- Ba<sub>2</sub>AuSb (space group R-3m, No. 166): PET-OMAD-S (machine-learned potential) volume 33.6 Å³ per atom